At the DFT (r2SCAN) level, orthorhombic Cu₂ZnTiS₂Se₂ (Fmm2) shows an incompressibility of 76 GPa.

At the DFT (PBEsol) level, cubic NiAl₂ (Fm3̄m) (constrained to the PdAl₂ lattice) shows an incompressibility of 65 GPa.

According to MACE-MPA-0 (machine-learned potential), monoclinic Nb₂V₂C₃ (C2/m) has an incompressibility of 248 GPa.

According to r²SCAN+D3(BJ), CH4N2Te (P4/nmm) has an incompressibility of 20 GPa.

At the MACE-MPA-0 (machine-learned potential) level, Pb4SSe3 (C2/m) shows an incompressibility of 45 GPa.

At the PET-OMat-S (machine-learned potential) level, cubic LiNbRuSi (F4̄3m) shows an incompressibility of 175 GPa.

According to hybrid DFT (HSE06), orthorhombic PtSi₂ (Pnnm) has an incompressibility of 172 GPa.

At the PET-MAD-S 1.6 (machine-learned potential) level, Cs2SnCl2At2 (I4/mmm) shows an incompressibility of 14 GPa.

At the MACE-MPA-0 (machine-learned potential) level, orthorhombic Al₃As₂Sb (Immm) shows an incompressibility of 69 GPa.

According to DFT (PBEsol), orthorhombic Cd₃Zn₂Se₄Te (Imm2) has an incompressibility of 53 GPa.

At the PET-OMat-S (machine-learned potential) level, triclinic Mg₂CdAs₂O₈ (P1̄) shows an incompressibility of 68 GPa.

According to MACE-MPA-0 (machine-learned potential), tetragonal HfZr₂NbS₈ (I4/mmm) has an incompressibility of 104 GPa.

According to PET-OMat-S (machine-learned potential), tetragonal Nb₂TiMo (P4/mmm) (constrained to the Nb₂WMo lattice) has an incompressibility of 169 GPa.

According to DFT (PBEsol), tetragonal TiNiCu₂ (P4/nmm) has an incompressibility of 170 GPa.

At the SevenNet-l3i5 (machine-learned potential) level, Nb2Ti4Ta3 (P-3m1) shows an incompressibility of 144 GPa.

According to EAM (force field), monoclinic NiAu₅ (C2/m) (remark: doubtful: it relaxed to a cell whose proportions differ from the given one's by over 8%) has an incompressibility of 165 GPa.